Calculated properties

crystal; system; method; remark; segregation energy from a substitutional site in bulk TiSi2 (negative if bound) (most stable site) [eV]
Cl substituting for Ti at the (113) twin boundary in C54 TiSi2; one solute atom per 0.72 nm², with a the shortest axis and c the longest; RPBE; "not checked against measurements; the solute relaxes over 1 Å off that site"; -2.82